* 3R-WS2 in R3m: LDA (VWN) (remark: doubtful: it includes the strain energy of another functional's geometry) energy difference ΔE with respect to the trigonal prismatic 2H phase 1.27 meV per atom
* ReTe₂ in Pa3̄, no. 205: DFT-PBEsol (remark: doubtful: it includes the strain energy of another functional's geometry) energy difference ΔE with respect to the trigonal prismatic 2H phase -5.30 meV per atom